MACE-MPA-0 (machine-learned potential) gives RbAuTe2 (P63/mmc) (on the lattice of RbYTe2) a lowest optical-branch frequency at the BZ center (negative for an imaginary mode) of -32.36 cm-1. PW91+SOC predicts that PtAu (P4/mmm) has a mean density of states in a window of roughly ±0.2 eV centred on E<sub>F</sub> of 0.729 states/eV per atom. GFN1-xTB (tight binding) gives CuPt-type In<sub>0.5</sub>Ga<sub>0.5</sub>P (-1% biaxial strain parallel to (0001)) a lowest optical-branch frequency at the BZ center (negative for an imaginary mode) of 52.73 cm-1. PBE predicts that Sc<sub>2</sub>InAlN<sub>4</sub> (scandium indium aluminum nitride) (C2/m) (+4.5% shear deformation between [010] and [100]) has a nearest-neighbor distance averaged over all atoms of 2.142 Å, a shortest N nearest-neighbour distance of 2.093 Å and a largest N–ligand distance in the first coordination shell of 2.354 Å. PBE+U gives GdEuP<sub>6</sub> (gadolinium europium phosphide) (C2/m) a cell volume per atom of 20.6 Å³ per atom. PBE+rVV10L predicts that ordered Si<sub>0.5</sub>Ge<sub>0.25</sub>Sn<sub>0.25</sub> (P3m1) (under biaxial strain of +2.4% in the (11-20) plane, other dimensions fixed) has a mean density of states in a window of roughly ±0.2 eV centred on E<sub>F</sub> of 0.205 states/eV per atom. TPSS gives AsB<sub>2</sub>N (R3m) a computed electronic band gap of 0.00 eV. LDA gives Sr<sub>2</sub>ZrPbO<sub>6</sub> (strontium zirconium lead oxide) (P4/mmm) (remark: doubtful: it includes the strain energy of another functional's geometry) a ΔH<sub>f</sub> of -2.83 eV atom⁻¹. LDA+U gives cubic lead titanate (input space group Pmmm, No. 47) a relative energy vs. the Pm-3m polymorph of 0.00 meV per atom. PET-OMAD-S (machine-learned potential) predicts that beta-yttrium disilicate has a lowest optical-branch frequency at the BZ center (negative for an imaginary mode) of 111.0 cm-1. PBE predicts that the Li-Ag-Ga compound LiAgGa<sub>2</sub> (Fm-3m) (remark: doubtful) has an average band velocity magnitude at E<sub>F</sub> of 11.69 10⁵ m/s. AM05 predicts that HfZr<sub>2</sub>N<sub>3</sub> (hafnium zirconium nitride) (P-6m2) has a mean density of states in a window of roughly ±0.4 eV centred on E<sub>F</sub> of 0.248 states/eV per atom. PET-OMAD-S (machine-learned potential) gives a sheet of PbO a maximum phonon frequency at Γ (simulation cell) of 441.2 cm-1. PBE gives CrVTe<sub>4</sub> (chromium vanadium telluride) (Imma) (at p = 2 GPa) a mean density of states in a window of roughly ±0.4 eV centred on E<sub>F</sub> of 0.691 states/eV per atom, a spin polarization P close to the Fermi level of 54.98 % and a maximum atom-resolved spin moment of 2.735 Bohr magnetons. PBE predicts that ordered Ge<sub>0.2</sub>Si<sub>0.8</sub>C (R3m) (+1.5% biaxial strain parallel to (0001)) has a cell volume per atom of 11.1 Å³ per atom. PBE predicts that cubic cesium tin bromide (Pm-3m) (+2% [110] uniaxial strain, lateral dimensions fixed) (remark: without LO-TO splitting) has a highest-frequency Γ mode without LO–TO splitting of 45 cm-1. SevenNet-l3i5 (machine-learned potential) predicts that CuAuGa<sub>2</sub>Se<sub>4</sub> (copper gold gallium selenide) (I-4) has a lowest optical-branch frequency at the BZ center (negative for an imaginary mode) of 17.59 cm-1. PBE+D3(BJ) predicts that Al2TeSe (R3m) has a directionally averaged hole effective mass (harmonic mean) of 0.331 m0, a Hill-averaged shear modulus G<sub>H</sub> of 16.93 GPa, a Young's modulus E in the Hill approximation of 42.29 GPa, an elastic stiffness coefficient c<sub>11</sub> of 80.78 GPa and an elastic stiffness coefficient c<sub>12</sub> of 20.93 GPa. r2SCAN+rVV10 predicts that Mo<sub>4</sub>S<sub>3</sub>Se<sub>4</sub>Te (Cm) (+1.6% uniaxial deformation along [010]) has a computed electronic band gap of 0.55 eV. r2SCAN+rVV10 predicts that B2NP (Amm2) has a ΔH<sub>f</sub> of -0.28 eV atom⁻¹. GFN1-xTB (tight binding) predicts that MoZrSe<sub>4</sub> (molybdenum zirconium selenide) (P-6m2) (remark: doubtful: it relaxed to a cell whose proportions differ from the given one's by over 8%) has a lowest optical-branch frequency at the BZ center (negative for an imaginary mode) of 11.53 cm-1. r2SCAN+rVV10 predicts that Mo<sub>4</sub>SSe<sub>4</sub>Te<sub>3</sub> (P3m1) has a Hill-averaged shear modulus G<sub>H</sub> of 32.96 GPa, a Young's modulus E in the Hill approximation of 79.89 GPa, an elastic stiffness coefficient c<sub>11</sub> of 165.4 GPa, an elastic stiffness coefficient c<sub>12</sub> of 38.53 GPa, an elastic stiffness coefficient c<sub>13</sub> of 11.44 GPa and an elastic stiffness coefficient c<sub>33</sub> of 46.70 GPa. SCAN gives Li2MgMnPd4 (R-3m) a mean density of states in a window of roughly ±0.2 eV centred on E<sub>F</sub> of 0.211 states/eV per atom, a spin polarization P close to the Fermi level of -0.71 % and a maximum atom-resolved spin moment of 4.129 Bohr magnetons. PBE predicts that ReMoO<sub>6</sub> (rhenium molybdenum oxide) (P4/mmm) has a cell volume per atom of 13.7 Å³ per atom.